1. elementary step CH3C(CH2)OH* + O* → CH3C(CH)OH* + OH* on Ru(0001): RPBE//rev-vdW-DF2 (remark: not checked against measurements) ΔE_rxn (species adsorbed separately) 0.31 eV